| Formula | Symmetry | Case | Functional | Result |
|---|---|---|---|---|
| monoclinic FeCo3B4 | Pm, no. 6 | uniaxial strain ε = +0.5% along [001] | DFT (PBE) | lattice constant a 3.936 Å; lattice constant b 3.029 Å; lattice constant c 5.239 Å; density 7.336 g/cm³; mean distance to the nearest neighbour 1.960 Å; shortest distance from B to its first shell of neighbours 1.825 Å |
| rhombohedral HgZnSeTe | R3m, no. 160 | - | DFT (PBE) | density 6.553 g/cm³; mean distance to the nearest neighbour 2.585 Å; lattice constant a 4.398 Å; mean distance from the Hg site to its 4 nearest neighbours 2.750 Å |